Calculated properties

Crystal  System  Method  Si-B distance (bond to the leaving group) [Å]  Magnitude of the imaginary frequency [cm-1]  Si-O distance (forming bond) [Å]  Angle between the forming bond and the bond to the leaving group [degrees]
second transition state in the aqueous oxidation of the Si-B bond of SiH2(OH)-BH3⁻ (a cluster model of boron-doped silicon) by H2SO5  3 further explicit waters, etchant at 1 mol/L, its parts already together, multistep oxidation; at this point: Si-O forms and H transfer  B3LYP-D4/C-PCM  2.211  468  2.045  79